Computed values

formula; space group; method; electron-phonon resistivity at 300 K [uOhm cm]
AuNbTi; #129; PBEsol; 25.5
Mg6IrRh2; P-3m1; r²SCAN; 10.1
AlZnZr2; #65; PBEsol; 30.7
Ni2PdPtSi2; #156; PBEsol; 14.0
HfZr3O; Pm-3m; r²SCAN; 22.6
RhRu; #187; r²SCAN; 10.4
TaIr2; Cmcm; r²SCAN; 39.7
Ga3AuSr; #107; PBEsol; 15.1